{"formula": "Cd2Hg3ZnS6", "sg": "P3m1", "case": "Cl substituting for S (site 5 of 6), 1 in 24", "xc": "r²SCAN", "substitution energy E_sub [eV]": 0.16}
{"formula": "CaK₂O₄Sn", "sg": "P2/m", "case": "chlorine incorporated on the oxygen sublattice (next to 1 Ca and 2 Sn), sublattice concentration 1/16", "xc": "BLYP", "remark": "doubtful: it includes the strain energy of another functional's geometry", "substitution energy E_sub [eV]": 2.02}
{"formula": "C₂SiTi₂W", "sg": "P6₃/mmc", "case": "gallium incorporated on the silicon sublattice, sublattice concentration 1/8", "xc": "HSE", "substitution energy E_sub [eV]": -0.21}
{"formula": "La2Ag3InAl4", "sg": "P-4m2", "case": "Au substituting for Ag (5-fold site), 1 in 12", "xc": "HSE", "substitution energy E_sub [eV]": -1.22}
{"formula": "AuAg2SiSe4", "sg": "I-42m", "case": "Sb substituting for Si, 1 in 4", "xc": "rVV10", "remark": "doubtful: it includes the strain energy of another functional's geometry", "substitution energy E_sub [eV]": 0.88}
{"formula": "Ca₂Co₃O₈", "sg": "C2/m", "case": "chlorine incorporated on the oxygen sublattice (site 1 of 3), sublattice concentration 1/16", "xc": "r²SCAN", "substitution energy E_sub [eV]": 1.66}
{"formula": "KTe₅Tl", "sg": "Cm", "case": "lead incorporated on the thallium sublattice, sublattice concentration 1/4", "xc": "BEEF-vdW", "substitution energy E_sub [eV]": 0.19}
{"formula": "Bi2Te3-type In₂Te₃", "sg": "R-3m", "case": "scandium incorporated on the indium sublattice, sublattice concentration 1/14", "xc": "GGA-PBEsol", "remark": "doubtful: it includes the strain energy of another functional's geometry", "substitution energy E_sub [eV]": -1.96}